oxygen-vacancy–nitrogen complex near the interface of m-HfO₂(001) grown on a-SiO₂, within monoclinic HfO₂, 0.8 Å away from interface no. 2 by TASK (remark: one site in one model; shallow levels aren't counted; the passivant doesn't stay bonded at the defect; includes a wider rearrangement of the stack; a more oxidized form may be more stable) → equilibrium defect charge state for E_F at the monoclinic HfO₂ VBM 5 e, stable q for E_F = CBM of monoclinic HfO₂ -1 e